formula; space group; case; functional; E_surf [J/m²]
Hf2Au3Cu; P4mm; (110) surface, 4.9 Å film; r2SCAN+rVV10; 1.51